Relaxed structures from a DFT study of Pt on Ge's site at the 90° Shockley partial in Ge (Fd-3m)

They can include metastable forms and reference structures, such as a clean host or a free molecule. Learned potentials proposed many of the starting structures, and made any amorphous part.

The defect in the dipole's cell (Ge575Pt), relaxed in r2SCAN:
576
Lattice="19.6782 -19.7375 0.0104 21.9969 19.7375 -0.0297 0 0 16.0607" pbc="T T T"
Ge 20.503 -16.853 0.025
Ge 22.785 -16.014 0.019
Ge 15.727 -13.573 0.02
Ge 22.697 -13.555 0.011
Ge 18.047 -12.741 0.019
Ge 24.977 -12.686 0.005
Ge 11.009 -10.301 0.02
Ge 18.018 -10.272 0.011
Ge 24.953 -10.241 -0.002
Ge 20.341 -9.45 0.006
Ge 20.375 -6.986 0.004
Ge 15.732 -6.159 0.002
Ge 22.701 -6.162 -0.003
Ge 29.595 -6.163 -0.004
Ge 8.612 -6.146 0.012
Ge 36.299 -3.773 0.005
Ge 8.528 -3.668 0.002
Ge 15.835 -3.688 0
Ge 22.81 -3.7 -0.005
Ge 3.826 -2.878 0.027
Ge 18.209 -2.877 -0.003
Ge 18.527 -0.424 0.004
Ge 38.257 -0.437 0.014
Ge 35.9 0.349 0.016
Ge 1.126 0.417 0.047
Ge 35.503 2.81 0.022
Ge 7.672 2.919 -0.003
Ge 21.156 2.871 -0.004
Ge 14.358 3.023 0.013
Ge 30.632 3.561 0.039
Ge 23.504 3.7 -0.006
Ge 37.811 3.696 0.006
Ge 16.66 3.77 -0.002
Ge 30.661 6.073 0.017
Ge 16.72 6.207 0.001
Ge 23.611 6.162 -0.005
Ge 33.003 6.928 -0.002
Ge 19.026 7.009 -0.005
Ge 25.954 6.97 -0.002
Ge 25.983 9.44 -0.002
Ge 19.045 9.457 0.001
Ge 14.451 10.267 0.017
Ge 21.349 10.284 -0.007
Ge 28.317 10.253 0.011
Ge 14.421 12.705 0.05
Ge 21.312 12.741 -0.004
Ge 28.291 12.734 -0.001
Ge 16.708 13.526 -0.002
Ge 23.617 13.564 -0.006
Ge 23.52 16.025 -0.004
Ge 18.877 16.839 0.005
Ge 31.927 -2.806 0.07
Ge 3.492 -0.413 0.091
Ge 7.95 0.45 0.076
Ge 13.925 0.644 0.272
Pt 32.653 -0.533 0.635
Ge 11.605 0.651 1.304
Ge 11.042 3.004 1.84
Ge 12.198 -6.084 1.945
Ge 12.234 -3.577 1.876
Ge 28.943 -0.488 1.926
Ge 24.362 0.403 1.92
Ge 8.716 7.074 1.933
Ge 17.041 -16.853 2.034
Ge 19.336 -16.014 2.033
Ge 19.234 -13.556 2.023
Ge 26.125 -13.522 1.997
Ge 14.513 -12.788 2.028
Ge 21.537 -12.73 2.016
Ge 14.506 -10.293 2.015
Ge 21.503 -10.272 2.01
Ge 28.377 -10.239 1.975
Ge 16.844 -9.459 2.022
Ge 30.69 -9.481 1.992
Ge 9.84 -9.441 2.028
Ge 23.807 -9.437 2.008
Ge 30.682 -7.057 1.994
Ge 16.877 -6.98 2.021
Ge 23.838 -6.986 2.002
Ge 9.844 -6.929 2.015
Ge 19.223 -6.166 2.014
Ge 26.149 -6.169 1.991
Ge 5.032 -3.689 2.039
Ge 19.331 -3.699 2.015
Ge 26.246 -3.718 1.988
Ge 21.682 -2.872 1.999
Ge 28.566 -2.926 2.012
Ge 7.354 -2.827 2.047
Ge 14.678 -2.815 1.985
Ge 34.717 -0.598 1.981
Ge 21.982 -0.419 1.98
Ge 17.493 0.426 2.032
Ge 39.358 0.42 2.007
Ge 4.263 2.889 2.019
Ge 17.719 2.884 2.009
Ge 24.666 2.857 1.986
Ge 34.202 3.55 2.021
Ge 27.062 3.635 1.981
Ge 20.042 3.707 2.004
Ge 6.508 3.772 1.981
Ge 13.271 3.901 1.993
Ge 27.132 6.118 1.992
Ge 34.171 6.064 2.007
Ge 20.146 6.164 2.002
Ge 13.297 6.307 2.005
Ge 29.496 6.908 2.036
Ge 15.606 7.043 2.008
Ge 22.466 6.995 2
Ge 29.511 9.417 2.015
Ge 15.607 9.472 2.017
Ge 22.499 9.457 2.003
Ge 17.901 10.285 2.006
Ge 24.821 10.279 2.002
Ge 17.861 12.729 2.009
Ge 24.794 12.746 2.004
Ge 20.149 13.558 2.006
Ge 27.115 13.578 2.006
Ge 20.046 16.009 2.004
Ge 22.325 16.848 2.001
Ge 22.01 19.311 2.013
Ge 32.946 -6.208 2.064
Ge 32.922 -3.749 2.112
Ge 35.218 -2.986 2.052
Ge 15.178 -0.383 2.081
Ge 4.667 0.436 2.096
Ge 31.783 2.721 2.08
Ge 7.082 -0.355 2.201
Ge 31.295 0.254 2.446
Ge 11.74 -0.355 3.608
Ge 11.13 -2.764 3.911
Ge 27.74 0.362 3.892
Ge 35.842 0.383 3.938
Ge 9.886 3.857 3.861
Ge 9.872 6.282 3.917
Ge 20.51 -16.85 4.04
Ge 22.789 -16.009 4.037
Ge 15.737 -13.573 4.031
Ge 22.69 -13.558 4.025
Ge 18.055 -12.742 4.03
Ge 24.977 -12.726 4.016
Ge 11.007 -10.303 4.033
Ge 18.026 -10.277 4.024
Ge 24.94 -10.282 4.011
Ge 20.348 -9.455 4.018
Ge 27.232 -9.462 3.992
Ge 13.336 -9.429 4.013
Ge 20.381 -6.993 4.014
Ge 27.237 -7.035 4.001
Ge 13.351 -6.923 3.988
Ge 29.546 -6.301 4.004
Ge 22.702 -6.162 4.008
Ge 8.682 -6.058 4.033
Ge 15.714 -6.129 4.026
Ge 29.576 -3.897 4.011
Ge 22.811 -3.704 4
Ge 15.789 -3.646 4.032
Ge 8.669 -3.534 4.026
Ge 3.798 -2.887 4.037
Ge 18.185 -2.861 4.023
Ge 25.137 -2.883 3.99
Ge 3.471 -0.422 4.044
Ge 25.402 -0.43 3.952
Ge 38.223 -0.432 3.989
Ge 1.142 0.424 4.025
Ge 20.878 0.417 4.019
Ge 28.185 2.798 4.02
Ge 35.508 2.842 4.015
Ge 14.293 2.911 3.977
Ge 21.167 2.872 4.006
Ge 7.62 3.019 4.016
Ge 16.605 3.715 4.011
Ge 23.517 3.697 3.992
Ge 37.824 3.699 4.008
Ge 16.697 6.17 4.012
Ge 23.623 6.165 4
Ge 33.002 6.924 4.02
Ge 19.008 6.986 4.007
Ge 25.969 6.976 3.995
Ge 12.159 7.079 4.007
Ge 19.035 9.438 4.008
Ge 12.15 9.499 4.011
Ge 26.002 9.456 4.002
Ge 14.455 10.275 4.02
Ge 21.339 10.271 4.011
Ge 28.341 10.29 4.012
Ge 14.433 12.707 4.041
Ge 21.304 12.728 4.012
Ge 28.338 12.789 4.007
Ge 16.72 13.522 4.031
Ge 23.606 13.554 4.009
Ge 23.5 16.012 4.007
Ge 18.901 16.847 4.016
Ge 36.336 -3.779 4.06
Ge 18.504 -0.407 4.078
Ge 14.035 0.448 4.06
Ge 30.636 3.526 4.125
Ge 30.658 6.051 4.066
Ge 31.8 -2.99 4.18
Ge 8.047 0.629 4.303
Ge 31.259 -0.649 4.787
Ge 10.358 0.641 5.344
Ge 28.927 -0.644 5.756
Ge 10.921 2.984 5.869
Ge 19.325 -16.025 6.049
Ge 19.227 -13.565 6.042
Ge 26.122 -13.51 6.038
Ge 14.557 -12.738 6.037
Ge 21.53 -12.74 6.036
Ge 14.529 -10.26 6.019
Ge 21.493 -10.282 6.03
Ge 28.384 -10.257 5.995
Ge 23.797 -9.456 6.019
Ge 30.684 -9.459 6.029
Ge 9.837 -9.445 6.041
Ge 16.862 -9.444 6.028
Ge 16.893 -6.974 6.022
Ge 23.817 -7.008 6.018
Ge 30.681 -7.038 6.034
Ge 9.843 -6.939 6.038
Ge 19.235 -6.164 6.02
Ge 26.123 -6.203 6.008
Ge 12.191 -6.091 6.012
Ge 26.184 -3.767 6.007
Ge 5.014 -3.712 6.034
Ge 19.345 -3.702 6.016
Ge 12.22 -3.587 5.986
Ge 28.486 -3.022 5.992
Ge 21.694 -2.871 6.009
Ge 35.181 -2.92 6.044
Ge 7.316 -2.823 6.023
Ge 21.999 -0.42 6.012
Ge 34.932 -0.448 6.015
Ge 24.341 0.419 5.978
Ge 39.377 0.416 5.989
Ge 4.268 2.9 6.034
Ge 17.705 2.878 6.022
Ge 24.643 2.872 6.006
Ge 13.232 3.746 5.993
Ge 20.038 3.699 6.011
Ge 27.018 3.678 6.002
Ge 34.321 3.673 6.046
Ge 6.518 3.793 6.045
Ge 27.114 6.148 6.011
Ge 34.234 6.147 6.026
Ge 13.266 6.192 5.999
Ge 20.143 6.161 6.014
Ge 29.471 6.946 6.04
Ge 8.731 7.048 5.953
Ge 15.57 7.001 6.015
Ge 22.468 6.983 6.01
Ge 15.588 9.445 6.026
Ge 22.498 9.446 6.014
Ge 29.501 9.44 6.023
Ge 17.896 10.247 6.019
Ge 24.821 10.264 6.012
Ge 17.869 12.687 6.021
Ge 24.788 12.732 6.013
Ge 20.148 13.555 6.019
Ge 27.107 13.559 6.014
Ge 20.059 16.012 6.023
Ge 22.341 16.851 6.02
Ge 22.054 19.32 6.011
Ge 17.025 -16.86 6.052
Ge 32.98 -6.263 6.075
Ge 32.962 -3.843 6.128
Ge 14.633 -2.813 6.065
Ge 6.8 -0.384 6.133
Ge 4.496 0.431 6.077
Ge 17.322 0.432 6.088
Ge 32.003 2.793 6.142
Ge 14.896 -0.344 6.199
Ge 32.655 0.392 6.462
Ge 10.226 -0.388 7.623
Ge 27.918 0.346 7.827
Ge 10.85 -2.802 7.918
Ge 25.505 -0.431 7.941
Ge 9.888 3.841 7.911
Ge 22.695 -13.559 8.043
Ge 24.973 -12.692 8.037
Ge 18.022 -10.268 8.042
Ge 24.947 -10.25 8.03
Ge 13.345 -9.454 8.029
Ge 20.343 -9.448 8.037
Ge 27.248 -9.433 8.002
Ge 13.378 -6.965 8.003
Ge 20.374 -6.986 8.034
Ge 27.268 -6.993 8.015
Ge 15.732 -6.157 8.032
Ge 22.698 -6.162 8.026
Ge 29.576 -6.192 8.036
Ge 8.611 -6.145 8.043
Ge 36.327 -3.798 8.023
Ge 8.526 -3.667 8.033
Ge 15.835 -3.687 8.03
Ge 22.803 -3.7 8.024
Ge 29.611 -3.747 8.038
Ge 18.208 -2.876 8.024
Ge 25.133 -2.877 8.01
Ge 18.528 -0.423 8.029
Ge 38.348 -0.436 8.021
Ge 20.865 0.419 8.001
Ge 36.045 0.38 7.995
Ge 28.205 2.81 7.976
Ge 7.671 2.917 8.027
Ge 21.154 2.872 8.021
Ge 14.358 3.023 8.042
Ge 23.503 3.7 8.016
Ge 37.83 3.708 8.043
Ge 16.66 3.773 8.026
Ge 30.65 6.086 8.039
Ge 16.718 6.212 8.027
Ge 23.61 6.162 8.021
Ge 9.864 6.263 7.962
Ge 32.998 6.935 8.028
Ge 12.163 7.037 8.002
Ge 19.027 7.006 8.025
Ge 25.953 6.971 8.022
Ge 25.982 9.441 8.025
Ge 12.158 9.457 8.007
Ge 19.047 9.453 8.03
Ge 14.458 10.253 8.042
Ge 21.351 10.281 8.023
Ge 28.317 10.251 8.036
Ge 21.314 12.738 8.026
Ge 28.29 12.733 8.027
Ge 16.722 13.505 8.019
Ge 23.619 13.562 8.024
Ge 23.523 16.023 8.028
Ge 18.898 16.834 8.029
Ge 20.506 -16.855 8.059
Ge 22.786 -16.017 8.051
Ge 15.736 -13.564 8.052
Ge 18.054 -12.735 8.05
Ge 11.008 -10.297 8.052
Ge 3.829 -2.879 8.059
Ge 3.498 -0.415 8.128
Ge 1.135 0.416 8.089
Ge 7.946 0.449 8.108
Ge 35.528 2.82 8.056
Ge 30.618 3.586 8.06
Ge 14.437 12.682 8.072
Ge 31.923 -2.986 8.162
Ge 13.927 0.644 8.302
Ge 32.499 -0.653 8.71
Ge 11.606 0.651 9.334
Ge 34.785 -0.639 9.809
Ge 12.234 -3.577 9.906
Ge 11.043 3.003 9.87
Ge 26.122 -13.528 10.029
Ge 21.535 -12.732 10.048
Ge 14.5 -10.3 10.045
Ge 21.501 -10.275 10.041
Ge 28.374 -10.251 10.006
Ge 30.688 -9.498 10.022
Ge 23.803 -9.439 10.039
Ge 30.68 -7.082 10.025
Ge 23.831 -6.988 10.033
Ge 9.844 -6.928 10.046
Ge 19.219 -6.169 10.044
Ge 26.14 -6.17 10.022
Ge 12.198 -6.083 9.976
Ge 19.325 -3.701 10.044
Ge 26.231 -3.716 10.019
Ge 35.221 -3.029 10.049
Ge 21.673 -2.874 10.029
Ge 28.541 -2.914 10.049
Ge 14.68 -2.814 10.015
Ge 21.961 -0.419 10.009
Ge 28.776 -0.449 9.951
Ge 24.328 0.409 9.951
Ge 17.72 2.887 10.039
Ge 24.653 2.86 10.014
Ge 34.168 3.524 10.045
Ge 27.045 3.647 10.006
Ge 20.045 3.706 10.035
Ge 6.507 3.767 10.013
Ge 13.272 3.9 10.024
Ge 34.157 6.048 10.032
Ge 27.126 6.127 10.02
Ge 20.146 6.164 10.034
Ge 13.299 6.306 10.035
Ge 15.608 7.04 10.04
Ge 22.468 6.993 10.031
Ge 8.714 7.066 9.964
Ge 29.507 9.421 10.045
Ge 22.499 9.455 10.035
Ge 17.905 10.28 10.038
Ge 24.821 10.276 10.033
Ge 17.866 12.723 10.041
Ge 24.793 12.744 10.036
Ge 20.152 13.555 10.037
Ge 27.115 13.575 10.037
Ge 20.052 16.006 10.035
Ge 22.33 16.846 10.034
Ge 17.044 -16.857 10.07
Ge 19.337 -16.016 10.067
Ge 19.232 -13.559 10.055
Ge 14.502 -12.798 10.057
Ge 16.839 -9.464 10.052
Ge 9.838 -9.44 10.06
Ge 16.874 -6.983 10.052
Ge 32.97 -6.294 10.113
Ge 5.031 -3.691 10.073
Ge 7.353 -2.828 10.079
Ge 15.183 -0.382 10.111
Ge 4.664 0.433 10.136
Ge 17.499 0.428 10.061
Ge 39.361 0.416 10.055
Ge 31.701 2.765 10.134
Ge 4.262 2.885 10.053
Ge 29.489 6.916 10.065
Ge 15.611 9.468 10.05
Ge 22.012 19.308 10.055
Ge 32.958 -3.878 10.158
Ge 7.08 -0.356 10.236
Ge 31.065 0.362 10.365
Ge 11.743 -0.355 11.638
Ge 11.131 -2.764 11.941
Ge 35.732 0.336 11.922
Ge 27.646 0.387 11.936
Ge 9.887 3.855 11.892
Ge 9.872 6.279 11.948
Ge 24.974 -12.73 12.046
Ge 24.935 -10.287 12.041
Ge 20.34 -9.461 12.049
Ge 27.226 -9.469 12.02
Ge 13.333 -9.433 12.044
Ge 20.374 -6.999 12.045
Ge 27.227 -7.044 12.027
Ge 13.35 -6.926 12.019
Ge 29.535 -6.316 12.025
Ge 22.694 -6.166 12.039
Ge 29.56 -3.914 12.03
Ge 22.797 -3.709 12.032
Ge 25.117 -2.883 12.02
Ge 25.339 -0.426 11.995
Ge 38.154 -0.443 12.002
Ge 35.476 2.809 12.031
Ge 14.295 2.911 12.008
Ge 21.168 2.872 12.04
Ge 7.621 3.017 12.047
Ge 16.607 3.716 12.044
Ge 23.517 3.697 12.029
Ge 37.799 3.677 12.034
Ge 16.698 6.17 12.046
Ge 23.623 6.165 12.034
Ge 32.993 6.915 12.049
Ge 19.009 6.987 12.041
Ge 25.969 6.975 12.031
Ge 12.159 7.073 12.04
Ge 19.034 9.439 12.044
Ge 12.152 9.492 12.043
Ge 26.002 9.456 12.036
Ge 21.339 10.271 12.044
Ge 28.341 10.288 12.046
Ge 21.302 12.729 12.047
Ge 28.338 12.787 12.04
Ge 23.605 13.553 12.043
Ge 23.497 16.012 12.044
Ge 18.898 16.847 12.042
Ge 20.508 -16.853 12.075
Ge 22.787 -16.012 12.069
Ge 15.721 -13.591 12.06
Ge 22.687 -13.561 12.056
Ge 18.042 -12.754 12.06
Ge 11.005 -10.31 12.063
Ge 18.018 -10.286 12.054
Ge 8.682 -6.058 12.065
Ge 15.713 -6.131 12.057
Ge 36.335 -3.777 12.08
Ge 15.789 -3.647 12.063
Ge 8.67 -3.535 12.058
Ge 3.796 -2.889 12.072
Ge 18.184 -2.861 12.055
Ge 3.463 -0.424 12.085
Ge 18.505 -0.407 12.112
Ge 1.129 0.42 12.072
Ge 14.039 0.448 12.091
Ge 20.88 0.416 12.06
Ge 28.153 2.814 12.05
Ge 30.641 6.069 12.108
Ge 14.463 10.251 12.067
Ge 14.446 12.675 12.097
Ge 16.719 13.521 12.057
Ge 31.793 -3.03 12.158
Ge 30.593 3.561 12.174
Ge 8.05 0.628 12.335
Ge 31.204 -0.679 12.603
Ge 10.361 0.641 13.374
Ge 28.915 -0.648 13.72
Ge 10.923 2.983 13.901
Ge 14.519 -10.277 14.049
Ge 28.383 -10.255 14.024
Ge 23.793 -9.458 14.048
Ge 23.814 -7.011 14.047
Ge 26.118 -6.204 14.034
Ge 12.192 -6.092 14.042
Ge 26.174 -3.769 14.03
Ge 19.343 -3.705 14.049
Ge 12.221 -3.587 14.016
Ge 28.472 -3.021 14.002
Ge 21.692 -2.874 14.045
Ge 34.819 -0.482 14.043
Ge 24.338 0.418 14.042
Ge 39.298 0.401 14.028
Ge 24.64 2.872 14.047
Ge 13.233 3.746 14.025
Ge 20.039 3.699 14.045
Ge 27.015 3.676 14.05
Ge 13.267 6.192 14.032
Ge 20.143 6.161 14.047
Ge 8.731 7.049 13.983
Ge 22.469 6.983 14.043
Ge 22.498 9.446 14.047
Ge 24.821 10.264 14.046
Ge 24.788 12.731 14.045
Ge 27.107 13.558 14.046
Ge 22.004 19.318 14.047
Ge 17.007 -16.868 14.08
Ge 19.312 -16.032 14.078
Ge 19.219 -13.571 14.071
Ge 26.122 -13.509 14.068
Ge 14.537 -12.762 14.066
Ge 21.524 -12.744 14.065
Ge 21.489 -10.287 14.06
Ge 16.853 -9.454 14.058
Ge 30.683 -9.461 14.058
Ge 9.838 -9.448 14.072
Ge 16.888 -6.982 14.053
Ge 30.676 -7.038 14.058
Ge 9.844 -6.941 14.068
Ge 32.969 -6.257 14.109
Ge 19.23 -6.168 14.052
Ge 32.935 -3.827 14.145
Ge 5.015 -3.712 14.066
Ge 35.165 -2.931 14.058
Ge 7.316 -2.823 14.054
Ge 14.634 -2.813 14.096
Ge 21.997 -0.422 14.06
Ge 4.5 0.432 14.108
Ge 17.324 0.432 14.122
Ge 4.269 2.9 14.065
Ge 17.706 2.877 14.054
Ge 34.278 3.619 14.07
Ge 6.519 3.793 14.075
Ge 27.113 6.147 14.051
Ge 34.211 6.108 14.052
Ge 29.469 6.949 14.085
Ge 15.573 6.996 14.055
Ge 15.591 9.438 14.072
Ge 29.5 9.442 14.062
Ge 17.892 10.256 14.054
Ge 17.86 12.7 14.059
Ge 20.141 13.56 14.053
Ge 20.046 16.018 14.059
Ge 22.329 16.853 14.054
Ge 6.803 -0.384 14.164
Ge 14.897 -0.344 14.231
Ge 31.945 2.729 14.164
Ge 32.471 0.254 14.399
Ge 10.228 -0.389 15.652
Ge 10.851 -2.802 15.948
Ge 28.011 0.321 15.867
Ge 9.889 3.844 15.941
Ge 27.257 -9.418 16.03
Ge 13.378 -6.967 16.033
Ge 27.282 -6.971 16.04
Ge 29.644 -3.698 16.038
Ge 25.145 -2.875 16.042
Ge 25.562 -0.435 15.98
Ge 20.864 0.418 16.043
Ge 28.222 2.794 16.014
Ge 9.864 6.266 15.992
Ge 12.162 7.041 16.034
Ge 12.156 9.463 16.039
Ge 13.345 -9.456 16.058
